{"formula": "LuGaYN3", "sg": "No. 44", "xc": "PET-OMAD-S (machine-learned potential)", "min. optical phonon freq. at Γ (imag. as negative) [1/cm]": -160.7}
{"formula": "Mn3Fe3Sn2", "sg": "No. 187", "xc": "MACE-MPA-0 (machine-learned potential)", "formation energy [eV atom⁻¹]": 0.08}